First-principles data

At the LAK level, Zr2PbBaO6 [Pmm2, orthorhombic] (+2% (001) biaxial strain) (remark: doubtful) shows an electron effective mass of 0.78 m₀.
At the PBEsol level, ordered Al0.5In0.5N [Cm, monoclinic] (-0.75% (001) biaxial strain) shows an electron effective mass of 0.17 m₀.
At the GLLB-SC level, alpha-WO3 [P4/ncc, tetragonal] (+3.6% (001) biaxial strain) (remark: doubtful) shows an electron effective mass of 0.38 m₀. Measurements on unstrained WO3 (P21/c) find an electron mass of 0.9 m_e (298 K, approximate value).
At the SCAN level, CrI2 [P2_1, monoclinic] (+1.5% (010) biaxial strain) shows an electron effective mass of 1.31 m₀.